First-principles data

SevenNet-0 (machine-learned potential) predicts that Sr₂HfZrO₆ [#83] (remark: doubtful: the cell and its end members may not have kept one structure) has a ΔH_mix relative to SrZrO₃ (Pmc21) and SrHfO₃ (Pmc21) of 0.204 meV atom⁻¹.